Calculated properties

bare InP(110), C atom (bonded to H and 2 C; one of 3 alike) of intact adsorbed pyridine, coverage 0.68 per nm²
functional: HSE06 ΔSCF on r2SCAN+rVV10 geometries
remark: not checked against measurements; less sure, as electrons probably drifted into a level that the hole pulls down
shift in C 1s binding energy relative to C with H and 2 C neighbours in gas-phase pyridine, averaged over 3 such atoms: -0.38 eV